First-principles data

Crystal; Space group; Case; Method; Remark; Result
Hg₅TeS₄; P3m1; V(Te)×, lattice site 1a (0 0 0.66), μ_Te at the Te-rich limit; r²SCAN+rVV10; -; formation energy without structural relaxation 2.30 eV
AgZnInSe3; Cm; Ag vacancy, in the growth that favours it most; r²SCAN+rVV10 with HSE06 band edges; further charges may be stable; formation energy ΔEf with the Fermi level at the center of the bandgap 0.30 eV